{"formula": "Fe2Ni3Pd2", "sg": "C2/m", "xc": "r2SCAN + SOC", "Fe orbital magnetic moment (spin quantization axis along b) [μ_B]": 0.055, "Pd orbital magnetic moment (spin quantization axis along b) [μ_B]": 0.029, "orbital moment μ_L of Fe with magnetisation parallel to [403] [μ_B]": 0.055, "orbital moment μ_L of Pd with magnetisation parallel to [403] [μ_B]": 0.030}
{"formula": "L-Mg₂NF", "case": "V_F defect, growth conditions most conducive to defect formation", "xc": "r2SCAN with HSE06 band edges", "formation energy (E_F = E_g/2) [eV]": 0.16}
{"formula": "ordered In₀.₂₅Al₀.₇₅N", "sg": "Cm", "xc": "r2SCAN", "powder d_eff [pm/V]": 1.62, "largest second-harmonic generation d coefficient for all-parallel polarisations [pm/V]": 2.34}
{"formula": "Y₆RuTe₂", "sg": "P6̄2m", "xc": "r2SCAN+rVV10", "universal elastic anisotropy index": 1.7}
{"formula": "HoBi₂O₄Br", "sg": "P4/mmm", "xc": "r2SCAN", "m_pol (holes) [mₑ]": 1.8}
{"formula": "Au₂SiTe₄", "sg": "I4̄2m", "xc": "r2SCAN+rVV10", "V_zz(Au) [×10²¹ V/m²]": -7.08, "Au quadrupolar asymmetry parameter η_Q": 0.00, "magnitude of C_Q(Au) [MHz]": 93.6, "highest NQR transition frequency for Au [MHz]": 46.8, "V_zz(Si) [×10²¹ V/m²]": -0.10}
{"formula": "MgFe₂B₆", "sg": "Immm", "xc": "r2SCAN + SOC", "MAE per unit volume [MJ/m³]": 0.039, "MAE [meV per magnetic atom]": 0.0093}
{"formula": "La₄Te₃S₄", "sg": "C2/m", "xc": "r2SCAN + SOC", "Seebeck coeff. (intrinsic, 2nd most conductive direction, 900 K) [μV K⁻¹]": 217, "intrinsic S at T = 900 K along the principal axis with the smallest σ [μV K⁻¹]": 22}